[DFT (PBEsol)] InAlO3 (space group R32), -3% biaxial strain in the (0001) plane: E_strain = 26.80 meV atom⁻¹, average of the two in-plane principal stresses (tension taken as positive) = -13.66 GPa
[DFT-LDA] OsCoSb4 (space group P2/m), under biaxial strain of +1% in the (001) plane: E_strain = 3.575 meV atom⁻¹, average of the two in-plane principal stresses (tension taken as positive) = 2.778 GPa
[SevenNet-0 (machine-learned potential)] cubic BaZrO3, uniaxial [110] strain of -2.4%, laterally clamped: E_strain = 7.681 meV atom⁻¹, tension-positive uniaxial stress = -6.813 GPa
[r2SCAN meta-GGA] SnSi4Ge5 (space group Cm), uniaxial [001] strain of -3%, laterally clamped: E_strain = 11.75 meV atom⁻¹, tension-positive uniaxial stress = -5.460 GPa